DFT results

Q: What does LDA give for C4 Hf2 Si1 Ti1 (space group P3m1, #156) (P3m1 order with 30% unlike pairs) (remark: doubtful: it includes the strain energy of another functional's geometry)?
A: The total energy with respect to the P3m1 configuration with 20% unlike-atom pairs is -18.52 meV per atom.

Task: estimate the PET-OMat-S (machine-learned potential) result for Ba1 Ca1 Mn1 O4 (space group Fmm2, #42).
Answer: cell volume per atom 14.0 Å³/atom